DFT results

HfTe (space group P4/nmm)
functional: r2SCAN+rVV10
shear modulus μ: 38 GPa
tensile modulus: 92 GPa

MoGaGe (space group Fdd2)
functional: r2SCAN
shear modulus μ: 104 GPa
tensile modulus: 259 GPa

LiZn8GaSe2S8 (space group P21)
functional: r2SCAN+rVV10
shear modulus μ: 32 GPa
tensile modulus: 82 GPa

CoSeO₃·H₂O (space group P2₁/c)
functional: r2SCAN+U+rVV10
shear modulus μ: 24 GPa
tensile modulus: 58 GPa